Computed values

Within DFT (r2SCAN), cesium barium manganese hydride (CsBa2Mn2H11) in I4/mmm, tetragonal is found to have a nearest neighbours (Mn–H) of 1.73 Å, a nearest neighbours (Ba–H) of 2.73 Å and a nearest neighbours (Cs–H) of 3.12 Å.

Within r²SCAN+rVV10 shifted to the HSE06 gap, Na3HgAs in P21/m is found to have a refractive index at 589 nm (nearly perpendicular to the bc plane) of 3.78, a refractive index at 589 nm (along b) of 3.91 and a refractive index at 589 nm (at 3° from c) of 3.73.

Within DFT (r2SCAN), the Ti-Rh-Sn compound Ti6RhSn2 in P-62m, hexagonal is found to have an absorption of a small sphere in water (400 to 700 nm) of 14 μm²/μm³ and an absorption of a small sphere in water (700 to 1350 nm) of 4.9 μm²/μm³.

aluminum oxide (Al2O3) in Cmc21, orthorhombic was studied in r²SCAN with spin–orbit coupling, where its valence spin splitting equals 14 meV, its valence spin splitting coefficient α equals 0.10 eV Å and its conduction spin splitting equals 0.00 meV.

Ba2In6Ge3 in P-62m was studied in DFT (r2SCAN), where its mean Bader charge (Ba) equals 1.25 e, its mean Bader charge (In) equals 0.01 e and its mean Bader charge (Ge) equals -0.86 e.

Within r²SCAN+rVV10, potassium manganese tin telluride (K2MnSnTe4) in I-42m, tetragonal is found to have a hole mass (in the ab plane) of 1.2 m_e and a hole mass (along c) of 1.4 m_e.

K2Mg2AsP in P4mm, tetragonal was studied in r²SCAN with spin–orbit coupling, where its valence spin splitting equals 0.00 meV and its conduction spin splitting equals 0.00 meV.

Within DFT (r2SCAN), the Zr-Nb-Sn compound ZrNb2Sn in Cmcm, orthorhombic is found to have a mean interband ε2 from 800 to 2500 nm of 36.

Ag7Zn3Ga2 in Fmmm was studied in DFT (r2SCAN), where its width of hyperbolic range equals 0.00 eV and its mean interband ε2 from 800 to 2500 nm equals 45.

Within r²SCAN+rVV10, LaSbTe in Pnma is found to have a wavelength (dip in reflectance) of 570 nm and a reflectance (dip in reflectance) of 32 %.

Within hybrid DFT (HSE06), Na6VO5Br in F-43m, cubic is found to have a computed band gap of 4.12 eV.

the Ca-Mg-Zn compound CaMg6Zn6 in Immm, orthorhombic was studied in DFT (r2SCAN), where its width of hyperbolic range equals 0.00 eV and its mean interband ε2 from 800 to 2500 nm equals 61.

ruthenium tantalum silicide (Ru2TaSi) in I4/mmm, tetragonal was studied in DFT (r2SCAN), where its computed band gap equals 0.00 eV.

potassium mercury rhenium chloride (K2HgReCl8) in P2/m, monoclinic was studied in r²SCAN+rVV10, where its electron density of states mass equals 3.1 m_e, its effective density of conduction states at 300 K equals 1.3e+20 per cm³, its distance to the next conduction band of its spin equals 0.29 eV, its hole mass equals 18 m_e, its hole density of states mass equals 11 m_e and its effective density of valence states at 300 K equals 8.6e+20 per cm³.

lanthanum niobium antimonide (La3NbSb5) in P63/mcm, hexagonal was studied in r²SCAN+rVV10, where its unscreened plasma energy of free electrons equals 2.78 eV, its least unscreened plasma energy over polarisations equals 2.02 eV, its lowest plasmon equals 14.81 eV, its sunlight absorbed by an opaque piece equals 48 %, its daylight through a 10 nm film equals 27 % and its width of hyperbolic range equals 0.00 eV.

Within r²SCAN+rVV10, Sb-121 Moessbauer spectrometry of La4SbSeS2 in P2/m, monoclinic is found to have an isomer shift against InSb (Sb) of 1.18 mm/s, a quadrupole coupling (Sb) of -0.19 mm/s, a field gradient Vzz (Sb) of 0.44 ×10²¹ V/m² and a field gradient's asymmetry (Sb) of 0.50.